Computed values

formula	case	functional	remark	log10 γ at 300 °C, γ = reaction probability per gas-surface collision
reaction SiH3N(CH3)2* → N(CH3)2* + SiH3* on Si-terminated IrSi(011) (axes b < a < c) precovered with 19.1 Ir per nm²	slab cell with a surface area of 1.57 nm²	harmonic transition-state theory on optB88-vdW//rev-vdW-DF2	the same calculation in rev-vdW-DF2 missed its lab check on clean surfaces' barriers; only an estimate, as no saddle converged; may be too fast, as any rise to the separated fragments isn't counted; a reactant or product has no intact minimum; further bonds break past the saddle	0.0